Calculated properties

DD-PBE0 on HSE06 geometries predicts that the vacancy-Y pair (V_O–Y_Zr) in hafnium zirconium oxide (HfZrO4) in Pc (polar orthorhombic phase, Hf and Zr in alternate (001) planes, charge +2, spin 1/2, on the O site with 1 Hf and 2 Zr at a mean 2.11 Å, about C1 symmetry, nucleus: Hf with 7 O at 2.07 to 2.24 Å, 2.11 Å from the atom with the most spin) (remark: the isotropic part lacks core polarization) has an isotropic ¹⁷⁷Hf hyperfine coupling a of -15.2 MHz and an axial ¹⁷⁷Hf hyperfine coupling b (A∥ = a + 2b) of -0.35 MHz.

HSE06 predicts that Y incorporated on the Hf sublattice (Y_Hf) in o-HfO2 in Pca2_1 (charge 0, spin 1/2, about C1 symmetry, nucleus: Hf with 7 O at 2.03 to 2.25 Å, 2.25 Å from the atom with the most spin) (remark: a lower, rearranged state exists; the defect's images may have set the spin's place; the electron may be partly the host's own; the isotropic part lacks core polarization) has an isotropic ¹⁷⁷Hf hyperfine coupling a of -9.04 MHz and an axial ¹⁷⁷Hf hyperfine coupling b (A∥ = a + 2b) of 0.30 MHz.

r2SCAN on HSE06 geometries predicts that the La-La pair (La_Hf–La_Hf) in hafnon (HfSiO4) (charge -1, spin 1/2, about C2h symmetry, nucleus: Hf with 8 O at 2.07 to 2.33 Å, 4.51 Å from the atom with the most spin, mean of 2 alike) (remark: the isotropic part lacks core polarization) has an isotropic ¹⁷⁷Hf hyperfine coupling a of -1.02 MHz and an axial ¹⁷⁷Hf hyperfine coupling b (A∥ = a + 2b) of 1.69 MHz.

HSE06 gives the vacancy-Hf pair (V_O–Hf_Al) in θ-Al2O3 (charge 0, spin 1/2, on the Al site with 6 O at a mean 1.93 Å and the O site with 3 Al at a mean 1.79 Å, about Cs symmetry, nucleus: Hf with 5 O at 2.07 to 2.27 Å, part of the defect and with the most spin) (remark: hardly checked against measurements for such a metal; the orbital term is left out, and may be large; the isotropic part lacks core polarization) an isotropic ¹⁷⁷Hf hyperfine coupling a of 26.7 MHz and an axial ¹⁷⁷Hf hyperfine coupling b (A∥ = a + 2b) of -16.9 MHz.